DFT results

With r²SCAN+rVV10, we obtain for CsIn2NpI6 in R3 a magnetic moment per atom of 0.40 Bohr magnetons per atom.
Calculations on Cs2Cu3PdF12 in R-3m with r2SCAN yield a magnetic moment per atom of 0.06 Bohr magnetons per atom.
Calculations on CuVCl4 in P2/m with r²SCAN+U+rVV10 yield a magnetic moment per atom of 0.33 Bohr magnetons per atom.
With r2SCAN, we obtain for Fe3Co4 in R-3m a magnetic moment per atom of 2.28 Bohr magnetons per atom.
With r2SCAN, we obtain for Ti6Fe7Al16 in Fm-3m a magnetic moment per atom of 0.12 Bohr magnetons per atom.
Calculations on MnGe2Te2F2 in P-4m2 with r2SCAN yield a magnetic moment per atom of 0.00 Bohr magnetons per atom.
With r2SCAN, we obtain for AgCu4F7 in Imm2 a magnetic moment per atom of 0.00 Bohr magnetons per atom.
With r2SCAN, we obtain for Ta4Ni4Ir5 in I4/m a magnetic moment per atom of 0.11 Bohr magnetons per atom.
With r2SCAN, we obtain for CuMgPtO4 in Imma a magnetic moment per atom of 0.00 Bohr magnetons per atom.
Calculations on CaV2As2 in I4/mmm with r2SCAN yield a magnetic moment per atom of 0.00 Bohr magnetons per atom.
With r²SCAN+U, we obtain for BiCoRhO6 in P312 a magnetic moment per atom of 0.15 Bohr magnetons per atom.
With r2SCAN, we obtain for V4MnSi3 in I4/mcm a magnetic moment per atom of 0.00 Bohr magnetons per atom.
Calculations on CrNi4 in I4/m with r2SCAN yield a magnetic moment per atom of 0.00 Bohr magnetons per atom.
Calculations on Cs2NpIr3O12 in R-3m with r2SCAN yield a magnetic moment per atom of 0.02 Bohr magnetons per atom.
With r2SCAN, we obtain for LaRhPdAs2 in P4/nmm a magnetic moment per atom of 0.00 Bohr magnetons per atom.
Calculations on Rb3Y2CrSe6 in C2/m with r²SCAN+rVV10 yield a magnetic moment per atom of 0.25 Bohr magnetons per atom.